Simulation summary

r²SCAN run on Ti9C4O2 [P-3c1] finished: number of 3d electrons per titanium atom in filled states = 2.8, centre of gravity of the occupied Ti 3d states with respect to the Fermi energy = -2.19 eV, number of 2p electrons per carbon atom in filled states = 3.4, centre of gravity of the occupied C 2p states with respect to the Fermi energy = -3.51 eV, number of 2p electrons per oxygen atom in filled states = 4.9, centre of gravity of the occupied O 2p states with respect to the Fermi energy = -7.08 eV
r2SCAN+rVV10 shifted to the HSE06 gap run on C8H24Ge2InP [P-1] finished: energy at which direct absorption first reaches 1 per micrometre = 4.92 eV, computed absorption threshold measured from the band-gap energy = 0.08 eV, energy at which direct absorption first reaches 10 per micrometre = 5.45 eV, linear absorption coefficient (direct transitions, 589 nm) = 0.00 per μm, photovoltaic efficiency limit of a 0.5 μm film from direct optical transitions = 0.0 %
r²SCAN run on intermetallic La2ZnAl3 [P63/mmc, No. 194] finished: reflectivity at 450 nm = 63 %, reflectivity at 550 nm = 63 %, reflectivity at 633 nm = 60 %, reflectivity at 650 nm = 61 %
r²SCAN run on Mn5Al [Cmmm] finished: mean Mn Bader volume = 14.2 Å³, mean Al Bader volume = 11.7 Å³
r²SCAN run on intermetallic TaNbAu [P21/m, No. 11] finished: abs. cross section per particle volume (small sphere in water, 400–700 nm) = 13 μm²/μm³, abs. cross section per particle volume (small sphere in water, 700–1350 nm) = 3.7 μm²/μm³
r²SCAN run on intermetallic Y2PtIn3 [Pmm2, No. 25] finished: abs. cross section per particle volume (small sphere in water, 400–700 nm) = 17 μm²/μm³, abs. cross section per particle volume (small sphere in water, 700–1350 nm) = 5.6 μm²/μm³
r²SCAN run on PaLiNS [R-3m, No. 166] finished: ΔEf = -1.9 eV/atom
r²SCAN run on radium gadolinium palladium oxide RaGd2PdO5 [P4/mbm, No. 127] finished: net magnetic moment μ = 0.0 μB/atom
r2SCAN+U run on MnSb2O6 [P-31m] finished: n-type DOS effective mass = 0.33 m₀, CB effective density of states at 300 K = 4.7e+18 cm^-3, energy offset of the next same-spin conduction band = 1.44 eV, hole effective mass mp* = 15 m₀, valence-band density-of-states effective mass = 19 m₀, NV (300 K) = 2.1e+21 cm^-3
r²SCAN run on intermetallic Y2PtCu3 [Pmm2, No. 25] finished: mean Y Bader volume = 15.3 Å³, mean Pt Bader volume = 26.1 Å³, mean Cu Bader volume = 18.6 Å³
r²SCAN run on Ga2Ti4CO [P-3m1, No. 164] finished: Ti 3d PDOS at EF (states/eV/Ti atom) = 0.66, Ga 4s PDOS at EF (states/eV/Ga atom) = 0.010, Ga 4p PDOS at EF (states/eV/Ga atom) = 0.11, C 2p PDOS at EF (states/eV/C atom) = 0.023, O 2p PDOS at EF (states/eV/O atom) = 0.090
r²SCAN run on intermetallic Ba2Zn3InAl4 [P-4m2, No. 115] finished: ρλ along the worst axis = 29.1 ×10⁻¹⁶ Ω m²